First-principles data

Crystal & System & Functional & Remark & Nuclear quadrupole coupling constant C_Q of ⁶⁷Zn [MHz] \\
\hline
a-InGaZnO$_{4}$ at a low density of 5.24 g/cm³ & Zn atom (bonded to 3 O and 1 H; to 4 O without the defect; 1.72 Å from the defect) at interstitial H (charge -1; as H on metal; nearest metals Zn at 1.6 Å, Zn at 1.7 Å, Ga at 3.0 Å, In at 3.1 Å and Zn at 3.1 Å) & LAK on r2SCAN geometries & such values missed their lab check; a learned potential made the glass; usually not the lowest form at this charge; includes a lasting rearrangement of the glass & -17.0 \\